{"formula": "rhombohedral W2CoAl3", "sg": "R-3m, No. 166", "xc": "WC", "remark": "doubtful: it includes the strain energy of another functional's geometry", "energy of formation [eV/atom]": -0.24}
{"formula": "monoclinic Fe5Ni4Si3", "sg": "C2/m, No. 12", "xc": "SevenNet-0 (machine-learned potential)", "remark": "doubtful: it relaxed to a cell whose proportions differ from the given one's by over 8%", "energy of formation [eV/atom]": -0.35}
{"formula": "cubic Fe4Ni8In3Ga", "sg": "Pm-3m, No. 221", "xc": "PBEsol", "energy of formation [eV/atom]": -0.05}
{"formula": "Na2InAlSe4", "sg": "I-4", "xc": "OFR2", "energy of formation [eV/atom]": -0.99}
{"formula": "tetragonal Sc5Ag4Cd", "sg": "P4/mmm, No. 123", "xc": "r2SCAN", "energy of formation [eV/atom]": -0.29}
{"formula": "orthorhombic Cu5Ni3", "sg": "Cmmm, No. 65", "xc": "r2SCAN", "energy of formation [eV/atom]": 0.05}
{"formula": "TaMnNi2", "sg": "P4/mmm", "xc": "HSE06", "remark": "doubtful: it includes the strain energy of another functional's geometry", "energy of formation [eV/atom]": 0.01}
{"formula": "orthorhombic CoPt2Cu2Al", "sg": "Fmm2, No. 42", "xc": "LDA", "remark": "doubtful: it includes the strain energy of another functional's geometry", "energy of formation [eV/atom]": -0.02}
{"formula": "Y2Pb", "sg": "P4/nmm", "xc": "r2SCAN", "energy of formation [eV/atom]": -0.64}
{"formula": "orthorhombic Hf2ZnAl", "sg": "Amm2, No. 38", "xc": "PBEsol", "energy of formation [eV/atom]": -0.30}
{"formula": "orthorhombic aluminum tungstate", "sg": "Pbcn, No. 60", "xc": "PBEsol", "energy of formation [eV/atom]": -2.44}
{"formula": "monoclinic Cu2ZnGeS2Se2", "sg": "C2, No. 5", "xc": "LDA", "remark": "doubtful: it includes the strain energy of another functional's geometry", "energy of formation [eV/atom]": -0.42}